HgZn2CdTe4 [#6]
functional: PET-OMAD-S (machine-learned potential)
arithmetic mean of the Voigt and Reuss shear moduli: 16.80 GPa
isotropic Young's modulus in the Voigt–Reuss–Hill (VRH) scheme: 44.68 GPa
maximum phonon frequency at Γ (simulation cell): 181.5 cm-1
excess enthalpy over a mechanical mixture of Pmm2 HgZn3Te4 and Pmm2 HgCd3Te4: 2.994 meV atom⁻¹
Poisson's ratio from the Hill-averaged bulk and shear moduli: 0.329
polycrystalline P-wave velocity: 3.217 km s⁻¹

Ba2AlTaO6 [#225]
functional: SevenNet-0 (machine-learned potential)
arithmetic mean of the Voigt and Reuss shear moduli: 80.94 GPa
isotropic Young's modulus in the Voigt–Reuss–Hill (VRH) scheme: 206.9 GPa
single-crystal elastic constant C11: 217.4 GPa
single-crystal elastic constant C12: 124.3 GPa
single-crystal elastic constant C44: 117.2 GPa
Poisson's ratio from the Hill-averaged bulk and shear moduli: 0.278

ScPOTeSe2 [#1]
functional: SevenNet-l3i5 (machine-learned potential)
arithmetic mean of the Voigt and Reuss shear moduli: 6.60 GPa
isotropic Young's modulus in the Voigt–Reuss–Hill (VRH) scheme: 17.86 GPa
Poisson's ratio from the Hill-averaged bulk and shear moduli: 0.353
polycrystalline P-wave velocity: 2.777 km s⁻¹
isotropic aggregate VS: 1.322 km s⁻¹
Debye temperature from elastic constants: 146.4 K

CaScAs [P4/nmm]
functional: MACE-MPA-0 (machine-learned potential)
arithmetic mean of the Voigt and Reuss shear moduli: 37.22 GPa
isotropic Young's modulus in the Voigt–Reuss–Hill (VRH) scheme: 91.14 GPa
single-crystal elastic constant C11: 107.7 GPa
single-crystal elastic constant C12: 42.47 GPa
single-crystal elastic constant C13: 30.28 GPa
single-crystal elastic constant C33: 82.19 GPa